DFT results

Formula  System  Method  Remark  Result
the reaction CHNH* → HCN* + H* on Si-terminated C49-TiSi2(021) (axes a < c < b)  -  optB88-vdW//rev-vdW-DF2  not checked against measurements  reaction energy relative to isolated adsorbed species, without coadsorbate interactions -0.18 eV
surface reaction Al(CH3CH(CH2)CH3)(CH3)(ads) → Al(CH3CH(CH2)CH3)(ads) + CH3(ads) on the Al termination of Al3Ti(110)  -  optB88-vdW//rev-vdW-DF2  this method puts whole depositions too far uphill  reaction energy relative to isolated adsorbed species, without coadsorbate interactions 0.05 eV
amorphous SiO2 with 4.1 OH/nm²  reaction OH* + MeSH → SMe* + H2O (MeSH = methanethiol), 1.45 nm² cell  optB88-vdW//r²SCAN+rVV10  not checked against measurements; one patch of a glass that a learned potential made; the reference surface relaxed to a lower form; the slab has a lower form  reaction energy before product desorption, relative to the separated reactants 0.20 eV; reaction energy between isolated reactants and isolated products 0.66 eV; E_des of the gaseous product 0.46 eV
formation of cyclo[CH2CH2CH2CH2CHCH]* and H* from cyclo[CH2CH2CH2CH2CH2CH]* on the W(110) facet  -  rev-vdW-DF2  not checked against measurements  reaction energy relative to isolated adsorbed species, without coadsorbate interactions -0.86 eV